r2SCAN gives Va$_{\mathrm{Pt}}^{0}$ (site 1 of 5) in tetragonal Y$_{3}$Pt$_{12}$Ga in P4/mmm (32-atom supercell, elemental reference states) a formation energy E$_{f}$ of 1.73 eV.